DFT results

r2SCAN with HSE06 band edges gives TiNi2Ga on GaSb(001) (remark: this method failed its lab check) an electron Schottky barrier of 0.38 eV and a hole Schottky barrier of 0.16 eV. r2SCAN with hybrid band edges gives amorphous Al2Be2O5 on monolayer MoS2 (remark: a learned potential made the glass; this method failed its lab check) a CBO (Al₂Be₂O₅ − MoS₂) of 2.913 eV and a VBO (MoS₂ − Al₂Be₂O₅) of 2.667 eV. r2SCAN with HSE06 band edges predicts that Ta5Si3 on Si(111), with segregated Er (remark: this method failed its lab check; 4f levels left out) has an electron Schottky barrier of 0.16 eV and a hole Schottky barrier of 0.96 eV. r2SCAN with HSE06 band edges predicts that the O-terminated diamond(001)/ZrC interface (remark: this method failed its lab check) has an electron Schottky barrier of 2.94 eV and a hole Schottky barrier of 2.36 eV. r2SCAN+rVV10 with HSE06 band edges predicts that Fm-3m ErAs(100) on F-43m ScAuSn(100) (remark: this method failed a lab check: a barrier's change between two metals on one substrate; 4f levels left out) has an electron Schottky barrier of 0.33 eV and a hole Schottky barrier of -0.17 eV. r2SCAN+rVV10 with HSE06 band edges predicts that the ScN(001)/Ir(111) interface has an electron Schottky barrier of 0.08 eV. r2SCAN+rVV10 with HSE06 band edges gives the 4H-structured SiC(101̄0)/Ag(111) interface an electron Schottky barrier of 1.78 eV. Experimentally, Ag on SiC (6H) has a Schottky barrier for electrons of 1.1 eV ((000-1) face, n-type, C-face, as-deposited contact). r2SCAN with HSE06 band edges predicts that TiPdGe on Ga2AsP(001) (remark: this method failed its lab check) has an electron Schottky barrier of 0.90 eV and a hole Schottky barrier of 0.91 eV.